Simulation summary

MACE-MPA-0 (machine-learned potential) predicts that Cs2TlCl3 (Immm) (remark: without LO-TO splitting) has a highest-frequency Γ mode without LO–TO splitting of 119 cm⁻¹.